Ba6Al4(B6O13)(B6O14)(BO3)2 [P-1] was studied in r²SCAN+rVV10, where its atomization energy per atom equals 6.69 eV per atom.

Within r²SCAN+rVV10, scheelite lithium gadolinium fluoride is found to have an atomization energy per atom of 5.61 eV per atom.

Within r²SCAN, Li2In2SiS6 [Cc] is found to have an atomization energy per atom of 3.80 eV per atom.

Within RPA, B27-titanium monoboride (on the r2SCAN structure) is found to have an atomization energy per atom of 5.93 eV per atom. Measurements on it find a cohesive energy of 279 kcal/mol (298 K).

Within r²SCAN+rVV10, calcium gallate [Pna2_1] is found to have an atomization energy per atom of 5.31 eV per atom.

BaSn2S5 [Pccn] was studied in r²SCAN+rVV10, where its atomization energy per atom equals 4.11 eV per atom.

antifluorite lithium sulfide [Fm-3m] (on the r2SCAN structure) was studied in diffusion Monte Carlo, where its atomization energy per atom equals 3.58 eV per atom. When it is measured, the cohesive energy is 3.59 eV per atom (heats of formation).

CsBa2SnS4Cl [P2_1/c] was studied in r²SCAN, where its atomization energy per atom equals 4.18 eV per atom.